Within transition-state theory on rev-vdW-DF2//r2SCAN+rVV10 (no better than guessing on published processes), the initial uptake of (cyclopentadienyl)tris(dimethylamido)hafnium after the inhibitor butanal (100 Pa; a full layer wherever it stays) on clean tungsten (110) versus OH-terminated amorphous SiO2 (4.1 OH/nm²) (precursor partial pressure 10 Pa) (remark: this method missed its lab check on sticking probabilities; first steps on ideal surfaces, not a film's selectivity; one patch of a glass that a learned potential made; the slab has a lower form; this approach missed its lab check on selectivity; uptake on W(110) may be too low) is found to have a log10 of the uptake rate ratio of W(110) to SiO2 at 150 °C of -28.3, a log10 of the uptake rate ratio of W(110) to SiO2 at 250 °C of -25.0 and a log10 of the uptake rate ratio of W(110) to SiO2 at 350 °C of -22.7.